Crystal & Space group & System & Theory & Remark & Result \\
\hline
reaction Ni(CH3NC(CH3)NCH2)(Me-amd)* → Ni(Me-amd)* + CH3NC(CH3)NCH2* on Ni(111) & - & Me-amd: N,N'-dimethylacetamidinate & harmonic transition-state theory on RPBE//rev-vdW-DF2 & the barrier may be too low, as DFT didn't follow the whole path; DFT didn't follow the whole path & log10(kf/s⁻¹) at 200 °C 9.3; log10(kf/s⁻¹) at 300 °C 10.3; log10(kf/s⁻¹) at 400 °C 11.1; log10 of the reverse rate constant in s⁻¹ at 300 °C, per site at unit coverages 1.6 \\
Mo2C & Pbcn & Au migration by the vacancy mechanism, on Mo's site, paired with a vacancy of Mo, axes a < c < b, rich limits set by the pure elements or spontaneous vacancies, ignoring other compounds & PBEsol on r2SCAN geometries & the same calculation in r2SCAN missed its lab check; diffusion in real samples may be far faster & Mo-rich activation energy for diffusion via equilibrium vacancies 5.40 eV; C-rich activation energy for diffusion via equilibrium vacancies 5.10 eV \\
hexagonal La2O3 & - & interstitial hydrogen atom neighboring yttrium substituting for lanthanum (H_{i}–Y_{La}), charge +1, atom: Y with 6 O at 2.17 to 2.55 Å and 1 H at 2.42 Å, part of the defect & r2SCAN & - & net Bader charge on Y in the ground state 2.17 e \\
MgZnO2 (Pmc2₁) containing 6.6×10²⁰ cm⁻³ W dopants on Mg sites (W occupancy of 3.12% of the Mg sites) & - & ordered alloy, periodic array of neutral dopants, at the undoped r2SCAN lattice, site symmetry m, no spin-orbit coupling & LAK on r2SCAN geometries & not checked against measurements; another form is close in energy, and other methods may prefer it & projection of the CBM state onto W 11 %; CBM spin splitting (minority − majority) -0.312 eV \\
atomic-Br-covered Al-terminated D023-ZrAl3(110) surface & - & 1.47 nm² cell & rev-vdW-DF2 & not checked against measurements & adsorbate formation energy averaged over the layer, 9.5 nm⁻², with the chemical potential set by Br2(g) -1.75 eV; adsorbate formation energy averaged over the layer, 10.2 nm⁻², with the chemical potential set by Br2(g) -1.69 eV \\
wurtzite AlN co-doped with Mg (8.33% of cation sites) and Zr (8.33% of cation sites) & - & (0001) film at +1% biaxial strain, one quasi-random Al40Mg4Zr4N48 cell, uniform polarization reversal through the layered hexagonal structure & r2SCAN+rVV10 & not checked against measurements & energy barrier for polarization reversal 256.7 meV per formula unit; E_reversed − E_initial (dopants fixed in place) 2.0 meV per formula unit; half of the polarisation reversal 2P_s along the c-axis 118.3 μC/cm² \\
interfacial N dangling bond backed by two Si and one Al, with F added, in Si3N4 on the polar faces of Al0.25Ga0.75N & - & 1.1 Å into the amorphous Si3N4 from interface 1, the metal face, (0001), of Al0.25Ga0.75N against Si3N4 & HSE06 & one site in one model; the site was built around H, so may be tight; a lower structure may be missing; the passivant doesn't stay bonded at the defect; the defect moves or rebonds away from this site; not checked against measurements & F binding energy, EF at the center of the Al0.25Ga0.75N band gap, reference interstitial F 4.7 Å into amorphous Si3N4, positive when bound -0.98 eV; binding energy of F relative to an interstitial F 4.7 Å into the amorphous Si3N4, EF at the conduction-band minimum of Al0.25Ga0.75N (positive = bound) -1.01 eV \\
adsorbed MoO2F2 on Mo(110) with preadsorbed Si at 10.7 atoms/nm² & - & 1.12 nm² cell & rev-vdW-DF2 & the surface itself rearranges; an adsorbed state may be short-lived & Bader net charge Q_ads -1.91 e; work-function difference between the surface with and without the adsorbate 0.45 eV; ω_max of the adsorbate (harmonic) 666 cm-1 \\
O_i in a melt-quenched a-InGaZnO4 model, dT/dt = -270 K/ps during the quench & - & at a site where it rests at charge 0 as a peroxide ion, with O bonded to Zn at 2.01 Å, Zn at 2.05 Å, In at 2.34 Å, and O bonded to Zn at 2.06 Å, Ga at 2.14 Å, Fermi level at the conduction band minimum, against ½O2 & HSE06 & a learned potential made the glass; not checked against measurements, and a related check on crystals missed; a single hole may be bound too weakly; one site in one model; a lower form of another sort isn't counted & formation energy at charge -1 0.34 eV \\
bare Cu2O(111) & - & surface O atom (bonded to Cu, and to C and Al of the adsorbate; 0.7 Å above the adsorbate-free surface's top heavy atom) beside reacted AlMe3 (split into CH3Al (on O), CH3 (on O) and CH3CuO (with CuO from the slab, with no bond to the surface)), coverage 0.81 per nm² & r2SCAN ΔSCF on r2SCAN+rVV10 geometries & its lab check passed, but had no case like this; another termination may be more stable; the surface is metastable, as it has a lower form; includes a rearrangement of the slab; other products may be lower & binding energy Eb of the oxygen 1s level with respect to the vacuum level of the surface without adsorbates (calibrated to one measured line) 536.86 eV; O 1s chemical shift referenced to the substrate's own O 1s line 1.13 eV; O 1s XPS shift due to initial-state effects, measured from the substrate's own peak -0.30 eV; final-state relaxation term in BE(O 1s) − BE(substrate O 1s) 1.43 eV \\
α-GaN & - & gallium vacancy neighboring indium substituting for gallium (V_{Ga}–In_{Ga}), net spin 2 μB at charge +1 and 3 μB at charge 0 & r2SCAN & the same atoms are lower as another defect; may be a broken-symmetry spin state; the spin is unsure & mass-weighted atomic displacement between the relaxed +1 and 0 charge states 1.25 amu^½ Å; largest shift in atomic position between the relaxed +1 and 0 charge states 0.09 Å \\
hydroxylated m-HfO2(-111) with 2.3 terminal and 2.3 bridging OH groups per nm² & - & band of the Hf-O stretch of OH bonded to Hf (one mode per cell) at the reacting site after the step O-H* + RuCp2 → O-Ru(C5H5)* + CpH, 1.3 nm² cell & r2SCAN+rVV10 & not checked against measurements; the product may have lower forms; less sure, as it couples to atoms that were held & absolute IR intensity A per cell (E-field perpendicular to the surface) 19 km/mol \\
a-SiO2 (normal density, bond-switching model) & - & one Xe atom, at one cell's lowest site, centred 3.2 Å from the nearest atom of the undisturbed glass, closest contact Xe to O 3.27 Å & rev-vdW-DF2 on r2SCAN+rVV10 geometries & not checked against measurements; the glass is a bond-switching model & solution energy E_sol (gas-phase reference, negative = bound) -0.21 eV \\
the aqueous cleavage of the Si-O bond of Si(OSiH3)F2-OSiH3 (a cluster model of SiO2) by acid hydrolysis with H3O⁺ & - & no further explicit waters, etchant at 1 mol/L, associative path & ωB97M-V/SMD//B3LYP-D4 & this method missed its lab check; with so few waters the separated reactants lie too high, so the etchant seems too reactive & electronic energy of the first saddle point (Si–O bond making with H transfer) relative to the separated-reactant asymptote 56.7 kJ/mol; electronic energy ΔE of the addition intermediate referenced to the free reactants 16.1 kJ/mol; E_elec(TS2, Si–O breaking and H transfer) − E_elec(separated reactants) 54.3 kJ/mol; E_elec(PC) rel. to isolated reactants 11.6 kJ/mol \\
gas-phase protolysis Pt(acac)2 + CH3CH(CH3)OH → Pt(CH3CH(CH3)O)(acac) + Hacac & - & Hacac: acetylacetone (enol), acac: acetylacetonate & ωB97M-V//ωB97X-D3(BJ) & this method missed its lab check on activation energies; the saddle lies below the separated products & enthalpic barrier at 298 K from infinitely separated reactants along the singlet reaction path 94.7 kJ/mol \\
hydrolysis of the Ge–Si bond in the SiGe cluster model GeH2(SiH3)-SiH3 by H2O in aqueous solution & - & 6 further explicit waters, in pure water, direct path with no adduct & ωB97M-V/C-PCM//B3LYP-D4 & this method missed its lab check; rough, as its top isn't a saddle; ωB97M-V's barriers for Ge and SiGe are far above those from measured etch rates & largest free energy barrier at 25 °C measured from the reactants or any preceding minimum 204.5 kJ/mol; log₁₀(k_TST/s⁻¹) per bond (pure H₂O, 25 °C) -23.0 \\